formula	symmetry	theory	result	experiment
Ni3BaO6	P-31m	r2SCAN+U	density 5.30 g/cm³; energy above competing phases 40 meV/atom	-
orthorhombic CoMnGe	-	r2SCAN	density 7.96 g/cm³; energy above competing phases 21 meV/atom; cohesive energy 4.17 eV/atom; states at Fermi level 0.16 per eV per atom	-
MnCs2S2	Ibam	r2SCAN+rVV10	density 4.01 g/cm³; energy above competing phases -37 meV/atom; cohesive energy 3.60 eV/atom	-
Co3CrO8H3	Pm	r2SCAN	density 5.42 g/cm³; energy above competing phases 32 meV/atom; cohesive energy 4.56 eV/atom	-
Na2Ta2W7H11	I-4m2	r2SCAN	density 12.48 g/cm³; cohesive energy 4.60 eV/atom; states at Fermi level 0.23 per eV per atom	-
TiAg2Cs2S4	P42/mcm	r2SCAN+rVV10	density 4.46 g/cm³; energy above competing phases -53 meV/atom; cohesive energy 3.99 eV/atom	-
FeAsSe	Pmn21	PBEsol	density 7.48 g/cm³; states at Fermi level 0.39 per eV per atom	FeAsSe (arsenopyrite type, P21/c): density = 7.24 g/cm³ (298 K, X-ray density)
Ga(SO4)F	Cm	r2SCAN+rVV10	density 3.63 g/cm³; energy above competing phases 39 meV/atom; cohesive energy 4.51 eV/atom	-